Calculated properties

amorphous HfO2 surface with an OH density of 6.7 nm⁻², reaction C5H9O2* + H2O → tBuCOOH + OH* at a full inhibitor layer of pivalic acid (bound by tBuCOOH + OH* → C5H9O2* + H2O; 3.3 per nm²), 1.19 nm² surface unit cell, gas-phase pressure of 10 Pa by transition-state theory on HSE06-D3(BJ)//r2SCAN+rVV10 (remark: r2SCAN+rVV10 missed its lab check on layers' densities and losses; one patch of a glass that a learned potential made) => Arrhenius activation energy for product desorption into the gas phase at 250 °C 0.78 eV, log10 of the desorption rate constant of the gaseous product in s⁻¹ at 250 °C 11.3
amorphous SiO2 surface with an OH density of 4.1 nm⁻², reaction [C2H3O2]* + CoCp(CO)2 → [C2H3O2]Co(C5H5)(CO)* + CO (CoCp(CO)2 = dicarbonyl(cyclopentadienyl)cobalt) at a full inhibitor layer of acetic acid (bound by AcOH + OH* → C2H3O2* + H2O; 3.4 per nm²), less one molecule per cell,, 1.45 nm² surface unit cell, gas-phase pressure of 10 Pa by transition-state theory on HSE06-D3(BJ)//r2SCAN+rVV10 (remark: not checked against measurements; a structure isn't fully relaxed; one patch of a glass that a learned potential made; the slab has a lower form; with estimated vibrations) => Arrhenius activation energy for product desorption into the gas phase at 250 °C 0.26 eV, log10 of the desorption rate constant of the gaseous product in s⁻¹ at 250 °C 12.4